Simulation summary

compound	system	functional	remark	log10 of the prefactor in s⁻¹ (including the zero-point term, 25 °C)	log10 of the prefactor in s⁻¹ (including the zero-point term, 400 °C)	log10 of the prefactor in s⁻¹ (including the zero-point term, 900 °C)
amorphous MgSiO3 network	reaction Si-O + HBr → Si-Br + H-O of one molecule with one Si-O bond, for one 1.64 Å Si–O bond chosen for a low-energy transition state, attacked Si bonded to 4 O, leaving O bonded to 2 Si and 1 Mg at 124° and 130° to that bond	transition-state theory on r2SCAN+rVV10	not checked against measurements; a learned potential made the glass; other bonds change too; includes the molecule's move from another atom, where it may react more easily; rough, as the saddle's unstable mode wasn't resolved; no tunnelling or back reaction	11.8	12.3	12.5